- BiMn₃Na₂O₈ (R3̄m): r²SCAN net spin moment 0.00 Bohr magnetons per atom
- ordered VSe₁.₅Te₀.₅, 2D form, under an in-plane biaxial strain of +1.2%: r²SCAN net spin moment 0.33 Bohr magnetons per atom
- iron(II) oxide (FeO) (Fm3̄m), under uniaxial strain of +4.5% in the [111] direction, other dimensions fixed: GGA-PBEsol net spin moment 2.00 Bohr magnetons per atom
- chromium silicon telluride (CrSiTe₃), 2D form: LDA net spin moment 0.60 Bohr magnetons per atom
- TiBiFe2O6 (R3): SCAN net spin moment 0.00 Bohr magnetons per atom
- MoCr₂N₃ (P6̄2c): BLYP net spin moment 0.19 Bohr magnetons per atom
- CuIrMn₂ (C2/m): GGA-PBEsol net spin moment 0.00 Bohr magnetons per atom
- CoNa₃Cs₂O₄ (Ibam): PBE+U net spin moment 0.00 Bohr magnetons per atom
- CrTe2, sheet, -1.6% uniaxial strain along a shortest lattice vector: LDA net spin moment 0.79 Bohr magnetons per atom
- Fe2CoNi (P4/mmm), -0.5% uniaxial strain along [001]: GGA-PBE net spin moment 1.91 Bohr magnetons per atom
- manganese(II) iodide (MnI₂) (C2/m), under uniaxial strain of +1.6% in the [010] direction, other dimensions fixed: GGA-PBE net spin moment 0.00 Bohr magnetons per atom
- manganese carbonate (MnCO₃) (R3̄c), at the lattice parameters of ZnCO₃: PBEsol+U net spin moment 1.00 Bohr magnetons per atom
- MnCoC2O6 (R-3): LDA (remark: not the ground state) net spin moment 0.75 Bohr magnetons per atom
- Fe₅B₂Ge (I4/mcm): GGA-PBE net spin moment 1.13 Bohr magnetons per atom
- Ni₂P₂S₃Se₃ (R3): r2SCAN+rVV10 net spin moment 0.00 Bohr magnetons per atom
- CrHf₄CN₄ (R3m), at the lattice parameters of Hf₄TiCN₄: r²SCAN net spin moment 0.25 Bohr magnetons per atom
- Co₆MoNb (P4/mmm): GGA-PBE net spin moment 0.14 Bohr magnetons per atom
- Fe₄RbCsAs₄ (Cmmm), (100) biaxial strain, ε∥ = -3.6%, ε⊥ = 0: GGA-PBEsol net spin moment 0.32 Bohr magnetons per atom
- VMnFe4 (P-6m2), on the lattice of NbMnFe4: GGA-PBE (remark: doubtful) net spin moment 1.56 Bohr magnetons per atom
- AlCoLa₂O₆ (P4/mmm), (100) biaxial strain, ε∥ = +2%, ε⊥ = 0: rSCAN net spin moment 0.20 Bohr magnetons per atom
- Fe₆ZrGe₆ (P6/mmm), +2.4% isotropic strain within the (112̄0) plane: LDA (VWN) net spin moment 0.84 Bohr magnetons per atom
- V₃NbO₈ (Cm), alternating spin-up and spin-down (010) planes: GGA-PBE net spin moment 0.00 Bohr magnetons per atom
- iron (Fe) (Fm3̄m): GGA-PBEsol (remark: doubtful) net spin moment 0.39 Bohr magnetons per atom [expt.: Fe (Im-3m): saturation moment per atom 2.216 μB (near 0 K)]
- Hf₂MnLiF₁₁ (Cm): r²SCAN net spin moment 0.33 Bohr magnetons per atom
- Fe₂MnCrO₆ (P2₁/m): PBE+U net spin moment 0.10 Bohr magnetons per atom
- Co2PdNi (P21/m): optB88-vdW net spin moment 1.07 Bohr magnetons per atom
- InFe3O6 (R3): GGA-PBE net spin moment 0.50 Bohr magnetons per atom
- Zr₂VF₁₁ (Ibam): r²SCAN net spin moment 0.14 Bohr magnetons per atom
- lead iron tantalate (Pb₂FeTaO₆) (Pmm2), (010) biaxial strain, ε∥ = +2%, ε⊥ = 0: rSCAN (remark: not the ground state) net spin moment 0.50 Bohr magnetons per atom
- Hg₂RhMn (Fm3̄m), at 3 GPa: LDA (VWN) net spin moment 0.91 Bohr magnetons per atom
- SnCoAg₂ (Pm), alternating spin-up and spin-down (010) planes: GGA-PBEsol net spin moment 0.00 Bohr magnetons per atom
- MnCdS₂ (Cm), uniaxial strain ∥ [100]: +2.4%: r²SCAN net spin moment 0.00 Bohr magnetons per atom